Simulation summary

compound; symmetry; system; theory; (0001) out-of-plane strain [%]
Al₆N₅P; P31m, #157; -1.2% biaxial strain parallel to (0001); r²SCAN; 0.644
Ga₄B₂As₃Sb₃; P3m1, #156; +1% biaxial strain parallel to (0001); r²SCAN; -0.385
trigonal BaSi₂; -; -0.75% biaxial strain parallel to (0001); r²SCAN; 0.529
Li₅HF₄; R3̄m, #166; +1% biaxial strain parallel to (0001); r²SCAN; -0.311